W$_3$SnTi$_3$Pb$_2$O$_{18}$ (P$\bar{1}$, #2) by Meep, on r2SCAN with the gap of HSE06 -> metalens zone efficiency at 532 nm 69 %